Calculated properties

1. monoclinic SrSi7N10(010) [No. 7]: r2SCAN+rVV10 surface energy 2.36 J/m2
2. hexagonal NiBa3Sb2O9(11-20) [No. 194]: r2SCAN meta-GGA surface energy 0.96 J/m2
3. CsNaPbO3 [C2/c], (10-1) surface: r2SCAN+rVV10 surface energy 0.64 J/m2
4. tetragonal Sn4Pd15Y(112) [No. 123]: r2SCAN meta-GGA surface energy 1.47 J/m2